DFT results

Task: estimate the HSE06@PBE result for the (11-20) surface plane of dicesium oxide (Cs2O) (R-3m, #166) (film 8.5 angstroms in thickness).
Answer: VBM depth below vacuum 3.14 eV

Q: What does PBE0@PBE give for the (010) surface plane of HgP4 (P21/c, #14) (film 13.0 angstroms in thickness)?
A: The VBM depth below vacuum is 5.54 eV.

Task: estimate the HSE06 hybrid DFT result for a 2D form of BiSbTe3 (R3m, #160) (thickness 1 layer) (remark: doubtful).
Answer: VBM depth below vacuum 5.35 eV

Task: estimate the DFT-LDA result for a sheet of alpha-MgCl2 (R-3m) (1 layer).
Answer: VBM depth below vacuum 8.40 eV